{"compound": "orthorhombic MnVO₄", "space_group": "Imma", "system": "(112) face, terminated by a half layer of O over a half layer of Mn, a half layer of O and O", "method": "r²SCAN+U", "moment within spheres of topmost atoms (Mn) [μB]": 3.14}
{"compound": "cubic ZnS", "system": "chlorine substituting for sulfur (Cl_{S}), at the chemical potential limit most favorable to the defect", "method": "r²SCAN with HSE06 band edges", "remark": "further charges may be stable", "formation energy with Fermi level in mid gap [eV]": 0.27}
{"compound": "cubic TaRuAs", "space_group": "F-43m", "system": "(111) face, terminated by Ta over Ru, from the bulk band edges", "method": "DFT-r2SCAN", "electron affinity [eV]": 3.25}
{"compound": "triclinic La₅MnOs₃O₁₆", "space_group": "P-1", "system": "(112) face, terminated by a half layer of O over O", "method": "r²SCAN+U", "filled surface states above valence top [eV]": 0.12, "tensile surface stress averaged over directions [N/m]": 0.9}
{"compound": "monoclinic Cu₂CdSnTeSe₃", "space_group": "Cm", "system": "nitrogen substituting for selenium (N_{Se}), Wyckoff 2a (0.88, 0, 0.77), at the chemical potential limit that most favors the defect", "method": "r²SCAN+rVV10 with HSE06 band edges", "formation energy with Fermi level at valence band top (charge 0) [eV]": 3.08, "formation energy with Fermi level at valence band top (charge -1) [eV]": 3.11}
{"compound": "C36 HfZn2", "space_group": "P63/mmc", "system": "(10-10) surface, ending in 2 Zn over Hf4Zn2", "method": "DFT-r2SCAN", "work function [eV]": 4.03}
{"compound": "Co0.5Rh0.5Al", "space_group": "Pm-3m", "system": "random alloy", "method": "DFT-r2SCAN", "volume [Å³/atom]": 12.4}
{"compound": "B2 IrGa", "system": "(111) face, terminated by Ga over Ir and, on the other side, terminated by Ir over Ga", "method": "DFT-r2SCAN", "mean surface energy [J/m²]": 1.62, "mean tensile surface stress averaged over directions [N/m]": 3.8}
{"compound": "BeSnAsP", "space_group": "I212121", "system": "(001) surface, ending in half a plane of As over BeSn, from the bulk band edges", "method": "DFT-HSE06", "electron affinity [eV]": 4.06}
{"compound": "orthorhombic Ag₂SnTeS₂", "space_group": "Cmc2₁", "system": "(110) face, terminated by AgSnTeS over Ag", "method": "r²SCAN+rVV10", "tensile surface stress averaged over directions [N/m]": 0.5}
{"compound": "orthorhombic Tm₂ZnS₄", "space_group": "Pnma", "system": "(100) face, terminated by Tm over 2 S", "method": "DFT-r2SCAN", "outer atoms move out from slab middle (Tm) [Å]": -1.56}
{"compound": "defect chalcopyrite ZnGa₂Se₄", "system": "(110) face, terminated by a half layer of GaSe₂ over Se, from the bulk band edges", "method": "DFT-HSE06", "ionization energy [eV]": 6.88}
{"compound": "tetragonal NiSb₂O₄", "space_group": "P4₂/mbc", "system": "(110) face, terminated by O over Sb and O", "method": "r²SCAN+U", "outer atoms move out from slab middle (O) [Å]": -0.01}
{"compound": "chalcopyrite-ordered In₀.₅Ga₀.₅As", "system": "tin substituting for indium (Sn_{In})", "method": "DFT-HSE06", "remark": "further charges may be stable", "transition level above valence band (+1/0) [eV]": 0.86, "transition level below conduction band (+1/0) [eV]": 0.00}
{"compound": "triclinic Na₂Ca₃Si₆O₁₆", "space_group": "P-1", "system": "vacant oxygen site (Va_{O}), 2i site at (0.28, 1.0, 0.98)", "method": "DD-RSH-CAM", "remark": "further charges may be stable", "transition level above valence band (+2/0) [eV]": 5.05, "transition level below conduction band (+2/0) [eV]": 3.74}
{"compound": "tetragonal Sr₂Cu₃O₄Cl₂", "space_group": "I4/mmm", "system": "(103) face, terminated by Cu over O₂Cl, from the bulk band edges", "method": "DFT-r2SCAN", "ionization energy [eV]": 3.76}
{"compound": "tetragonal LuZrSb", "space_group": "I4/mmm", "system": "(101) face, terminated by a half layer of Zr over Lu", "method": "DFT-r2SCAN", "work function [eV]": 3.17}
{"compound": "Cu2CdGeSe2S2", "space_group": "C2", "system": "(001) surface, ending in half a plane of Cd over Se", "method": "DFT-r2SCAN", "mean surface energy [J/m²]": 0.53, "mean tensile surface stress averaged over directions [N/m]": 0.0}
{"compound": "CuIn₀.₅Rh₀.₅O₂", "space_group": "R-3m", "system": "random-alloy phase", "method": "DFT-r2SCAN", "volume [Å³/atom]": 12.7}
{"compound": "cubic TiW₇", "space_group": "Im-3m", "system": "(100) face, terminated by 4 W over TiW₃ and, on the other side, terminated by TiW₃ over 4 W", "method": "DFT-r2SCAN", "mean surface energy [J/m²]": 4.18, "mean tensile surface stress averaged over directions [N/m]": 2.6}
{"compound": "chalcopyrite ZnGeP2", "space_group": "I-42d", "system": "P on Zn's site, in the growth that favours it most", "method": "r²SCAN with HSE06 band edges", "formation energy with Fermi level in mid gap [eV]": 2.17}
{"compound": "monoclinic PdSe₂O₅", "space_group": "C2/c", "system": "chlorine substituting for oxygen (Cl_{O}), at (0.13, 0.23, 0.13), Wyckoff 8f", "method": "r²SCAN+rVV10 with HSE06 band edges", "zero phonon line (hole capture at charge 0) [eV]": 1.76, "relaxation energy (hole capture at charge 0) [eV]": 0.45, "mean phonon energy (hole capture at charge 0) [meV]": 44, "lower bound on the Huang Rhys factor (hole capture at charge 0)": 10.1, "classical barrier to nonradiative capture (hole capture at charge 0) [eV]": 0.97, "emission peak if radiative (hole capture at charge 0) [eV]": 1.32}
{"compound": "Sr3Al2P4", "space_group": "C2/c", "system": "Al on P's site, site 8f at 0.12 0.32 0.02, in the growth that favours it most", "method": "r²SCAN with HSE06 band edges", "formation energy with Fermi level in mid gap [eV]": 2.22}
{"compound": "BaSr2AlO4F", "space_group": "I4/mcm", "system": "(112) surface, ending in half a plane of Al2F2 over O", "method": "DFT-r2SCAN", "outer atoms move out from slab middle (F) [Å]": -0.12, "outer atoms move out from slab middle (Al) [Å]": -0.41}